Simulation summary

Cr4ZnGaN2 [P-6m2] | r2SCAN meta-GGA | Ga NQCC (absolute value): 50.2 MHz | highest NQR transition frequency for Ga: 25.2 MHz | main component V_zz of the EFG tensor at N: 0.52 ×10²¹ V/m² | EFG asymmetry parameter η at the N site: 0.06 | N NQCC (absolute value): 0.258 MHz | highest NQR transition frequency for N: 0.198 MHz
TiTaNb2 [P4/mmm] | r2SCAN meta-GGA | Ta NQCC (absolute value): 429 MHz | highest NQR transition frequency for Ta: 91.9 MHz | main component V_zz of the EFG tensor at Nb: -4.40 ×10²¹ V/m² | EFG asymmetry parameter η at the Nb site: 0.74 | Nb NQCC (absolute value): 34.0 MHz | highest NQR transition frequency for Nb: 5.41 MHz
Cu2As2O7 [C2/m] | r²SCAN+U | As NQCC (absolute value): 112 MHz | highest NQR transition frequency for As: 56.2 MHz
C15H16ClCuN3O2 [No. 2] | r²SCAN+rVV10 | Cl NQCC (absolute value): 22.5 MHz | highest NQR transition frequency for Cl: 11.3 MHz
InZn4Au3Ba2 [No. 115] | r2SCAN meta-GGA | In NQCC (absolute value): 202 MHz | highest NQR transition frequency for In: 33.6 MHz
Fe4Ca2KAs4F2 [No. 139] | r2SCAN meta-GGA | Ca NQCC (absolute value): 0.559 MHz | highest NQR transition frequency for Ca: 0.120 MHz | main component V_zz of the EFG tensor at Fe: -4.04 ×10²¹ V/m² | EFG asymmetry parameter η at the Fe site: 0.30 | main component V_zz of the EFG tensor at F: -0.84 ×10²¹ V/m² | EFG asymmetry parameter η at the F site: 0.81
InNi2Mg2 [No. 15] | r2SCAN meta-GGA | Ni NQCC (absolute value): 4.95 MHz | highest NQR transition frequency for Ni: 2.58 MHz | main component V_zz of the EFG tensor at In: -14.9 ×10²¹ V/m² | EFG asymmetry parameter η at the In site: 0.24 | In NQCC (absolute value): 279 MHz | highest NQR transition frequency for In: 46.2 MHz
AlFeKH6 [No. 149] | r2SCAN meta-GGA | H NQCC (absolute value): 0.062 MHz | highest NQR transition frequency for H: 0.061 MHz